DFT results

gas-phase reaction Al(MeCp)(CH3)2 → Al(MeCp)(CH3) + CH3 by a collision-limit estimate on r2SCAN-D4//PBE0-D3(BJ) with Lindemann falloff (remark: not checked against measurements) → log10(k<sub>max</sub> / s⁻¹) at 300 °C in 100 Pa N<sub>2</sub>, with k<sub>max</sub> an upper bound on the rate constant -8.3
gas-phase reaction Ni(CH2CHCH2)2 → Ni(CH2CHCH2) + CH2CHCH2 by a collision-limit estimate on ωB97M(2)//PBE0-D3(BJ) with Lindemann falloff (remark: not checked against measurements; far from the other functionals) → log10(k<sub>max</sub> / s⁻¹) at 300 °C in 100 Pa N<sub>2</sub>, with k<sub>max</sub> an upper bound on the rate constant -17.7
gas-phase reaction Al(CH3CH(CH2)CH3)2Br → Al(CH3CH(CH2)CH3)(CH3CHCH2)Br + CH3 by a collision-limit estimate on ωB97M(2)//PBE0-D3(BJ) with Lindemann falloff (remark: not checked against measurements) → log10(k<sub>max</sub> / s⁻¹) at 300 °C in 100 Pa N<sub>2</sub>, with k<sub>max</sub> an upper bound on the rate constant -11.1
gas-phase reaction CH3CH(CH3)CH3 → CH3CHCH3 + CH3 by a collision-limit estimate on PBE0-D3(BJ) with Lindemann falloff (remark: not checked against measurements) → log10(k<sub>max</sub> / s⁻¹) at 300 °C in 100 Pa N<sub>2</sub>, with k<sub>max</sub> an upper bound on the rate constant -12.3